Simulation summary

- Si-alloyed polar Pca2₁ Hf0.5Zr0.5O2 with Si on 6.25% of cation sites, polar-phase (001) in-plane lattice, ε_∥ = +2%, this phase in its lowest-energy epitaxial orientation, single quasirandom Hf15Zr15Si2O64 supercell: r2SCAN+rVV10 (remark: not checked against measurements) shortest lattice parameter of the pseudocubic cell 4.973 angstrom, b_pc (a_pc ≤ b_pc ≤ c_pc) 5.123 angstrom, maximum pseudocubic lattice parameter 5.400 angstrom
- ZB GaAs, substitutional Co impurity at the Ga site, global-minimum configuration found for each charge state: HSE06 hybrid DFT relaxation volume in charge state -1 with the Fermi level at the valence band maximum -2.2 Å³, V_rel (q = -1, E_F = CBM) -20.9 Å³, slope of defect formation energy vs. (001) biaxial tensile strain, charge state -1, Fermi level at VBM 11 meV/%, rate of change of formation energy with axial tensile strain, stress applied along [110] only, charge -1, electron chemical potential at the valence band maximum 6 meV/%
- gas-phase ligand-exchange reaction WOF4 + SiH2Cl2 → WOClF3 + SiH2ClF: r2SCAN-D4//ωB97X-D3(BJ) (remark: not checked against measurements; part of the path wasn't followed, so the barrier may be higher) enthalpy of activation at 298 K (singlet pathway, from separated reactants) 48.7 kJ mol⁻¹
- decomposition of SiH3Cl* to SiH3* + Cl* over silicon-terminated tetragonal MoSi2(112) with preadsorbed oxygen (12.1 atoms/nm²), simulation cell of 1.24 nm² in the surface plane: harmonic transition-state theory on RPBE//rev-vdW-DF2 (remark: the layer has a lower arrangement that the search missed; the surface itself rearranges; may include a further rebuilding of the surface) log10(s_r) at 300 °C, with s_r the reactive sticking coefficient without blocking by the layer -17.0